## Sn8Ba13Si6P22 (I-42m)
r²SCAN+rVV10 results
volume: 27 Å³/atom

## VCuK2Te4 (Fddd)
r²SCAN+rVV10 results
volume: 33 Å³/atom

## Hg2V3Cl8 (C2/m)
r²SCAN+U+rVV10 results
volume: 28 Å³/atom

## La6RhSn2 (P-62m)
r²SCAN results
volume: 32 Å³/atom